DFT results

DFT (r2SCAN) gives Sc₂CuAu₃ [P4mm] a shear modulus of 50.9 GPa, a Young's modulus of 135 GPa, a Poisson ratio of 0.32, a density of 11.8 g/cm³, a hydrostatic bulk modulus of 126 GPa and a universal anisotropy index of 1.1.

DFT (r2SCAN) predicts that LaNiGe2 [Cmcm] has a shear modulus of 56.0 GPa, a Young's modulus of 142 GPa, a Poisson ratio of 0.27, a density of 7.36 g/cm³, a hydrostatic bulk modulus of 100 GPa and a universal anisotropy index of 0.15.

r2SCAN+rVV10 predicts that YbMg₂Sb₂ [P3̄m1] has a shear modulus of 31.2 GPa, a Young's modulus of 76.7 GPa, a Poisson ratio of 0.23, a density of 5.62 g/cm³, a hydrostatic bulk modulus of 46.7 GPa and a universal anisotropy index of 0.17.

DFT (r2SCAN) predicts that BaCaGeO₄ [P2₁/m] has a shear modulus of 26.4 GPa, a Young's modulus of 69.6 GPa, a Poisson ratio of 0.32, a density of 4.63 g/cm³, a hydrostatic bulk modulus of 59.3 GPa and a universal anisotropy index of 2.6.